First-principles data

At the HSE06 level, AsTeSe2 (P1) shows an n-type Fermi surface complexity factor Nv*K* from HSE06 of 2.9, a HSE06 electron effective mass along the lightest direction of 0.11 m_0, a HSE06 conduction-band effective mass in the heavy-mass direction of 1.70 m_0, a smallest HSE06-calculated vertical energy difference between the electron band and the next band near the CB edge of 0.44 eV, an assured n-type complexity factor calculated with the HSE06 hybrid functional of 2.9 and an assured m*_DOS,e (HSE06) of 0.59 m_0.
According to HSE06, InGePS (P63mc) has an n-type Fermi surface complexity factor Nv*K* from HSE06 of 12.4, a HSE06 electron effective mass along the lightest direction of 0.32 m_0, a HSE06 conduction-band effective mass in the heavy-mass direction of 1.18 m_0, a smallest HSE06-calculated vertical energy difference between the electron band and the next band near the CB edge of 0.00 eV, an assured n-type complexity factor calculated with the HSE06 hybrid functional of 2.9 and an assured m*_DOS,e (HSE06) of 0.73 m_0.
At the HSE06 level, ScSb3Te6 (R-3m) shows an n-type Fermi surface complexity factor Nv*K* from HSE06 of 3.1, a HSE06 electron effective mass along the lightest direction of 0.28 m_0, a HSE06 conduction-band effective mass in the heavy-mass direction of 9.02 m_0, a smallest HSE06-calculated vertical energy difference between the electron band and the next band near the CB edge of 0.01 eV, an assured n-type complexity factor calculated with the HSE06 hybrid functional of 3.1 and an assured m*_DOS,e (HSE06) of 0.86 m_0.
According to HSE06, SiP (P63/mmc) has an n-type Fermi surface complexity factor Nv*K* from HSE06 of 16.4, a HSE06 electron effective mass along the lightest direction of 0.25 m_0, a HSE06 conduction-band effective mass in the heavy-mass direction of 1.99 m_0, a smallest HSE06-calculated vertical energy difference between the electron band and the next band near the CB edge of 0.00 eV, an assured n-type complexity factor calculated with the HSE06 hybrid functional of 16.4 and an assured m*_DOS,e (HSE06) of 2.26 m_0.
According to HSE06, BeSnP2 (P-4m2) has an n-type Fermi surface complexity factor Nv*K* from HSE06 of 1, a HSE06 electron effective mass along the lightest direction of 0.20 m_0, a HSE06 conduction-band effective mass in the heavy-mass direction of 0.35 m_0, a smallest HSE06-calculated vertical energy difference between the electron band and the next band near the CB edge of 0.66 eV, an assured n-type complexity factor calculated with the HSE06 hybrid functional of 1 and an assured m*_DOS,e (HSE06) of 0.28 m_0.
According to HSE06, GaAlGe2Si4Te2 (R3m) has an n-type Fermi surface complexity factor Nv*K* from HSE06 of 10.7, a HSE06 electron effective mass along the lightest direction of 0.27 m_0, a HSE06 conduction-band effective mass in the heavy-mass direction of 1.72 m_0, a smallest HSE06-calculated vertical energy difference between the electron band and the next band near the CB edge of 0.09 eV, an assured n-type complexity factor calculated with the HSE06 hybrid functional of 10.7 and an assured m*_DOS,e (HSE06) of 1.83 m_0.
At the HSE06 level, InSI (R3m) shows an n-type Fermi surface complexity factor Nv*K* from HSE06 of 3.1, a HSE06 electron effective mass along the lightest direction of 0.40 m_0, a HSE06 conduction-band effective mass in the heavy-mass direction of 0.49 m_0, a smallest HSE06-calculated vertical energy difference between the electron band and the next band near the CB edge of 2.88 eV, an assured n-type complexity factor calculated with the HSE06 hybrid functional of 3.1 and an assured m*_DOS,e (HSE06) of 0.90 m_0.
According to HSE06, BeGaAsTe (P3m1) has an n-type Fermi surface complexity factor Nv*K* from HSE06 of 1.7, a HSE06 electron effective mass along the lightest direction of 0.12 m_0, a HSE06 conduction-band effective mass in the heavy-mass direction of 1.55 m_0, a smallest HSE06-calculated vertical energy difference between the electron band and the next band near the CB edge of 0.46 eV, an assured n-type complexity factor calculated with the HSE06 hybrid functional of 1.7 and an assured m*_DOS,e (HSE06) of 0.24 m_0.
At the HSE06 level, CuGaSiP2S (P31) shows an n-type Fermi surface complexity factor Nv*K* from HSE06 of 6.2, a HSE06 electron effective mass along the lightest direction of 0.35 m_0, a HSE06 conduction-band effective mass in the heavy-mass direction of 0.43 m_0, a smallest HSE06-calculated vertical energy difference between the electron band and the next band near the CB edge of 0.12 eV, an assured n-type complexity factor calculated with the HSE06 hybrid functional of 1.8 and an assured m*_DOS,e (HSE06) of 0.56 m_0.
At the HSE06 level, Tl2BaTe2 (R-3m) shows an n-type Fermi surface complexity factor Nv*K* from HSE06 of 8.6, a HSE06 electron effective mass along the lightest direction of 0.32 m_0, a HSE06 conduction-band effective mass in the heavy-mass direction of 1.01 m_0, a smallest HSE06-calculated vertical energy difference between the electron band and the next band near the CB edge of 0.66 eV, an assured n-type complexity factor calculated with the HSE06 hybrid functional of 1.7 and an assured m*_DOS,e (HSE06) of 0.64 m_0.
According to HSE06, HgSiF6 (Fm-3m) has an n-type Fermi surface complexity factor Nv*K* from HSE06 of 1, a HSE06 electron effective mass along the lightest direction of 0.60 m_0, a HSE06 conduction-band effective mass in the heavy-mass direction of 0.60 m_0, an assured n-type complexity factor calculated with the HSE06 hybrid functional of 1 and an assured m*_DOS,e (HSE06) of 0.59 m_0.
At the HSE06 level, NbRhGe (F-43m) shows an n-type Fermi surface complexity factor Nv*K* from HSE06 of 3.7, a HSE06 electron effective mass along the lightest direction of 0.25 m_0, a HSE06 conduction-band effective mass in the heavy-mass direction of 0.25 m_0, a smallest HSE06-calculated vertical energy difference between the electron band and the next band near the CB edge of 0.51 eV, an assured n-type complexity factor calculated with the HSE06 hybrid functional of 3.7 and an assured m*_DOS,e (HSE06) of 0.61 m_0.
According to HSE06, InSiPS (P6_3mc) has an n-type Fermi surface complexity factor Nv*K* from HSE06 of 14.7, a HSE06 electron effective mass along the lightest direction of 0.29 m_0, a HSE06 conduction-band effective mass in the heavy-mass direction of 1.20 m_0, a smallest HSE06-calculated vertical energy difference between the electron band and the next band near the CB edge of 0.00 eV, an assured n-type complexity factor calculated with the HSE06 hybrid functional of 14.7 and an assured m*_DOS,e (HSE06) of 2.31 m_0.
At the HSE06 level, ScAlO3 (C2/m) shows an n-type Fermi surface complexity factor Nv*K* from HSE06 of 1.6, a HSE06 electron effective mass along the lightest direction of 0.81 m_0, a HSE06 conduction-band effective mass in the heavy-mass direction of 8.71 m_0, a smallest HSE06-calculated vertical energy difference between the electron band and the next band near the CB edge of 0.27 eV, an assured n-type complexity factor calculated with the HSE06 hybrid functional of 1.6 and an assured m*_DOS,e (HSE06) of 1.82 m_0.
According to HSE06, Ca3HfSn2N6 (P-3m1) has an n-type Fermi surface complexity factor Nv*K* from HSE06 of 5.4, a HSE06 electron effective mass along the lightest direction of 0.43 m_0, a HSE06 conduction-band effective mass in the heavy-mass direction of 8.11 m_0, a smallest HSE06-calculated vertical energy difference between the electron band and the next band near the CB edge of 1.77 eV, an assured n-type complexity factor calculated with the HSE06 hybrid functional of 5.4 and an assured m*_DOS,e (HSE06) of 1.94 m_0.
According to HSE06, InGaF6 (Fm-3m) has an n-type Fermi surface complexity factor Nv*K* from HSE06 of 1, a HSE06 electron effective mass along the lightest direction of 0.44 m_0, a HSE06 conduction-band effective mass in the heavy-mass direction of 0.44 m_0, an assured n-type complexity factor calculated with the HSE06 hybrid functional of 1 and an assured m*_DOS,e (HSE06) of 0.43 m_0.
At the HSE06 level, HgGa2Si2Se2 (R-3m) shows an n-type Fermi surface complexity factor Nv*K* from HSE06 of 4.9, a HSE06 electron effective mass along the lightest direction of 0.28 m_0, a HSE06 conduction-band effective mass in the heavy-mass direction of 0.32 m_0, a smallest HSE06-calculated vertical energy difference between the electron band and the next band near the CB edge of 0.31 eV, an assured n-type complexity factor calculated with the HSE06 hybrid functional of 1.8 and an assured m*_DOS,e (HSE06) of 0.35 m_0.
At the HSE06 level, β-In2Se3 shows an n-type Fermi surface complexity factor Nv*K* from HSE06 of 3.2, a HSE06 electron effective mass along the lightest direction of 0.21 m_0, a HSE06 conduction-band effective mass in the heavy-mass direction of 0.23 m_0, a smallest HSE06-calculated vertical energy difference between the electron band and the next band near the CB edge of 2.89 eV, an assured n-type complexity factor calculated with the HSE06 hybrid functional of 3.2 and an assured m*_DOS,e (HSE06) of 0.50 m_0.
According to HSE06, In3AsSe3 (Cm) has an n-type Fermi surface complexity factor Nv*K* from HSE06 of 1, a HSE06 electron effective mass along the lightest direction of 0.10 m_0, a HSE06 conduction-band effective mass in the heavy-mass direction of 0.16 m_0, a smallest HSE06-calculated vertical energy difference between the electron band and the next band near the CB edge of 1.03 eV, an assured n-type complexity factor calculated with the HSE06 hybrid functional of 1 and an assured m*_DOS,e (HSE06) of 0.12 m_0.
According to HSE06, RuBe3AlB (R3m) has an n-type Fermi surface complexity factor Nv*K* from HSE06 of 3.5, a HSE06 electron effective mass along the lightest direction of 0.26 m_0, a HSE06 conduction-band effective mass in the heavy-mass direction of 0.28 m_0, a smallest HSE06-calculated vertical energy difference between the electron band and the next band near the CB edge of 2.77 eV, an assured n-type complexity factor calculated with the HSE06 hybrid functional of 3.5 and an assured m*_DOS,e (HSE06) of 0.63 m_0.
According to HSE06, BeAlSnP3 (Imm2) has an n-type Fermi surface complexity factor Nv*K* from HSE06 of 2.7, a HSE06 electron effective mass along the lightest direction of 0.27 m_0, a HSE06 conduction-band effective mass in the heavy-mass direction of 0.44 m_0, a smallest HSE06-calculated vertical energy difference between the electron band and the next band near the CB edge of 0.26 eV, an assured n-type complexity factor calculated with the HSE06 hybrid functional of 2.7 and an assured m*_DOS,e (HSE06) of 0.69 m_0.